DFT results

Q: What does DFT (LDA) give for Ag<sub>2</sub>CdGeTe<sub>2</sub>Se<sub>2</sub> in #5 (ε<sub>biax</sub> = +1.5% in the (100) plane)?
A: The cell volume per atom is 28.3 Å3/atom.

Q: What does DFT (LDA) give for HgZn<sub>2</sub>Se<sub>3</sub> in #5?
A: The calculated direct band gap is 0.838 eV.